| formula | space group | functional | calculated Eg [eV] |
|---|---|---|---|
| RbKNa2I4 | P2/m | HSE06 | 4.78 |
| LaRhAl4 | Pmma | r²SCAN | 0.00 |
| CsPtS₂ | Cmcm | HSE06 | 0.79 |
| MgFe₃Cr₈O₁₆ | P4̄m2 | HSE06 | 2.75 |
| Cs₃NpPu₂Se₆ | C2/m | HSE06 | 1.78 |
| Rb₆(PF₆)F₆ | R3̄ | r²SCAN | 0.06 |
| ZrMnPt₂ | I4/mmm | r²SCAN | 0.00 |
| Rb₆H₄S | Cmcm | r2SCAN+rVV10 | 2.76 |
| NaCaFeH₆ | F4̄3m | r²SCAN | 1.00 |
| TlPbNpCl6 | P-31c | r2SCAN+U | 2.77 |
| stannite Cu₂HgSnTe₄ | - | HSE06 | 0.39 |
| Cs₆AgBr₅ | C2/m | HSE06 | 3.11 |
| Pb₂YSbO₆ | C2/m | r²SCAN | 2.74 |
| C₁₂H₁₃Cl₃N₄O | P1̄ | HSE06 | 2.60 |
| Ge2ON2 | Cc | r²SCAN | 3.20 |
| Ba₂CrNpS₆ | C2/m | HSE06 | 0.86 |